1. gas-phase dissociative electron attachment e⁻ + AlMe2(NSi2H6) → AlMe2⁻ + NSi2H6: CCSD(T)//ωB97X-D3(BJ) (remark: not checked against measurements) thermodynamic threshold (T = 0 K) 4.07 eV
2. OH-terminated amorphous HfO2 (6.7 OH nm⁻²), hexanethiol adsorbed, slab cell with a surface area of 1.19 nm²: r2SCAN+rVV10 (remark: not checked against measurements; one patch of a glass that a learned potential made) energy change on adsorption of the intact molecule (negative if bound) -1.24 eV
3. glassy InGaZnO4, O atom (bonded to 2 Ga and 2 Zn; 2.63 Å from the defect) at an O vacancy (charge +2; the missing O was bonded to 1 In, 1 Ga and 2 Zn; nearest metals Zn at 1.9 Å, Ga at 2.4 Å, Zn at 2.5 Å, In at 2.6 Å and Ga at 3.4 Å): HSE06 on r2SCAN geometries (remark: such values missed their lab check; a learned potential made the glass; includes a lasting rearrangement of the glass) electric quadrupole coupling constant C_Q of the O-17 nucleus 4.17 MHz
4. single Pt atom on freestanding pristine monolayer 1T-HfS2, at the first-order saddle point of the penetration path: r2SCAN+rVV10 energy cost of deforming the sheet 3.01 eV
5. cubic AlZr3 in Pm-3m, native zirconium interstitial: r2SCAN + dilute-defect thermodynamics (remark: not checked against measurements; a host atom left its site as it relaxed) effective E_f of the defect in stoichiometric material at low T 4.30 eV
6. gas-phase ligand exchange MoH2Cp2 + Al(C2H5)3 → MoH(C2H5)Cp2 + AlH(C2H5)2: transition-state theory with Eckart tunneling on r2SCAN-D4//ωB97X-D3(BJ) (remark: not checked against measurements) common logarithm of the high-pressure limiting rate coefficient in cm³ molecule⁻¹ s⁻¹ at 100 °C -35.3, common logarithm of the high-pressure limiting rate coefficient in cm³ molecule⁻¹ s⁻¹ at 200 °C -31.3, common logarithm of the high-pressure limiting rate coefficient in cm³ molecule⁻¹ s⁻¹ at 300 °C -28.6, common logarithm of the high-pressure limiting rate coefficient in cm³ molecule⁻¹ s⁻¹ at 400 °C -26.7
7. unsupported 8-cation-layer Hf0.5Zr0.5O2 (001) slab cleaved from the monoclinic P21/c phase, alternating Hf and Zr planes, bare surfaces: r2SCAN+rVV10 (remark: not checked against measurements) ECoN in cation layer 1 (numbered from the side with the higher vacuum level) 4.9, ECoN in cation layer 2 (numbered from the side with the higher vacuum level) 6.4, ECoN in cation layer 3 (numbered from the side with the higher vacuum level) 6.6, ECoN in cation layer 4 (numbered from the side with the higher vacuum level) 6.7, ECoN in cation layer 5 (numbered from the side with the higher vacuum level) 6.7, ECoN in cation layer 6 (numbered from the side with the higher vacuum level) 6.6
8. cubic HfN (hafnium(III) nitride) in Fm-3m, migration of the sodium interstitial: r2SCAN net Bader charge of the Na atom in the transition state 0.73 e, m_Na at the TS 0.0 μB, relaxation volume at the saddle point 19.3 Å^3, d_min(Na-N) at the TS 1.94 Å, d_min(Na-Hf) at the TS 2.16 Å